Simulation summary

Calculations on the hydrogen-carbon pair ($\mathrm{H_{i}}$–$\mathrm{C_{Si}}$) in 4H-silicon carbide (4H polytype, charge 0, spin 1/2, on the hexagonal site of Si, about Cs symmetry, nucleus: H with 1 C at 1.09 Å, part of the defect, 1.65 Å from the atom with the most spin) with HSE06 yield an isotropic hyperfine constant a of the ¹H nucleus of -29.4 MHz, a ¹H dipolar hyperfine coupling T (A∥ = a$_{iso}$ + 2T) of 23.2 MHz, a site spin magnetisation (Voronoi-cell integration) of 0.054 electrons, a s-orbital spin population in the atom's PAW sphere of -0.007 electrons and a p-projected spin magnetization within the atom's PAW sphere of 0.010 electrons.
With DD-PBE0 on HSE06 geometries, we obtain for interstitial H in HfO2 (Pca21) (charge 0, spin 1/2, about C1 symmetry, nucleus: H with 1 O at 1.05 Å and 3 Hf at 2.30 to 2.54 Å, part of the defect and with the most spin) (remark: this charge is never the stable one; the electron may be partly the host's own) an isotropic hyperfine constant a of the ¹H nucleus of 54.9 MHz, a ¹H dipolar hyperfine coupling T (A∥ = a$_{iso}$ + 2T) of 22.0 MHz and a site spin magnetisation (Voronoi-cell integration) of 0.279 electrons.
With PBEsol on HSE06 geometries, we obtain for the hydrogen-zinc pair ($\mathrm{H_{i}}$–$\mathrm{Zn_{Si}}$) in diamond cubic silicon (charge 0, spin 1/2, about C1 symmetry, nucleus: H with 1 Si at 1.48 Å and 1 Zn at 1.75 Å, part of the defect, 3.23 Å from the atom with the most spin) (remark: probably depends on the cell's size) an isotropic hyperfine constant a of the ¹H nucleus of -0.83 MHz, a ¹H dipolar hyperfine coupling T (A∥ = a$_{iso}$ + 2T) of -0.71 MHz and a site spin magnetisation (Voronoi-cell integration) of 0.008 electrons.
With HSE06, we obtain for a vacancy of Si next to interstitial H in Si2N2O (Cmc21) (charge -2, spin 1/2, about C1 symmetry, nucleus: H with 1 O at 1.01 Å, part of the defect, 2.55 Å from the atom with the most spin) an isotropic hyperfine constant a of the ¹H nucleus of 0.08 MHz, a ¹H dipolar hyperfine coupling T (A∥ = a$_{iso}$ + 2T) of 3.76 MHz and a site spin magnetisation (Voronoi-cell integration) of 0.001 electrons.
Calculations on Si on N's site next to interstitial H in beta-Si3N4 (P63/m) (charge -1, spin 1/2, on the N site with 3 Si at a mean 1.74 Å, about C1 symmetry, nucleus: H with 1 Si at 1.57 Å, part of the defect, 1.57 Å from the atom with the most spin) with HSE06 (remark: this charge is never the stable one) yield an isotropic hyperfine constant a of the ¹H nucleus of 345 MHz, a ¹H dipolar hyperfine coupling T (A∥ = a$_{iso}$ + 2T) of 1.09 MHz, a site spin magnetisation (Voronoi-cell integration) of 0.207 electrons, a s-orbital spin population in the atom's PAW sphere of 0.089 electrons and a p-projected spin magnetization within the atom's PAW sphere of -0.001 electrons.
With r2SCAN on HSE06 geometries, we obtain for the hydrogen-nitrogen pair ($\mathrm{H_{i}}$–$\mathrm{N_{O}}$) in alpha-aluminum oxide (charge +1, spin 1/2, about C1 symmetry, nucleus: H with 1 N at 1.03 Å, part of the defect, 1.03 Å from the atom with the most spin) an isotropic hyperfine constant a of the ¹H nucleus of -40.7 MHz, a ¹H dipolar hyperfine coupling T (A∥ = a$_{iso}$ + 2T) of 22.5 MHz and a site spin magnetisation (Voronoi-cell integration) of 0.026 electrons.